Within PBE, BN (P-6m2, No. 187) (remark: doubtful: it includes the strain energy of another functional's geometry) is found to have a total energy with respect to the P63/mmc structure of 2584 meV/atom.